Computed values

[one-shot HSE06 on r2SCAN+rVV10 orbitals and geometries] substrate-free HfO2 film 8 cation layers thick, cut parallel to the (110) plane of the monoclinic P21/c crystal, in-plane cell optimized, areas taken as A0 (as cut), no surface passivation (remark: not checked against measurements; the k-mesh can miss a band edge): χ (bulk CBM, two-surface average) = 1.22 eV
[r2SCAN+rVV10] a free-standing (110) film of 8 cation layers cut from polar orthorhombic (Pca21) ZrO2, polar axis c, at -3% biaxial strain, bare (remark: not checked against measurements; it may have no barrier to the lower form; only metastable; the k-mesh can miss a band edge): electron affinity from the bulk band edge for the surface with the higher vacuum level = 2.49 eV, electron affinity (EA) based on the bulk conduction band edge, on the side where the vacuum level is lower = 1.62 eV
[HSE06 on r2SCAN+rVV10 geometries] freestanding (010)-oriented Hf0.5Zr0.5O2 thin film 6 cation layers thick, cut from the ferroelectric orthorhombic Pca2_1 phase, bare slab in a 2×1 supercell, with c as the polar axis and Hf planes alternating with Zr planes (remark: not checked against measurements; the k-mesh can miss a band edge): χ (bulk CBM, two-surface average) = 3.47 eV